Calculated properties

Task: estimate the r²SCAN result for PbCdSn2S4 [P2/m].
Answer: density ρ 5.919 g cm⁻³, nearest-neighbor distance averaged over all atoms 2.852 Å, lattice constant a 7.049 Å, b-axis length 4.078 Å, c-axis length 7.092 Å and ∠(a, c) of the conventional cell 109.4 °

Q: What does GGA-PBEsol give for Ti5Cd [P2/m]?
A: The volume per atom is 17.1 Å^3/atom.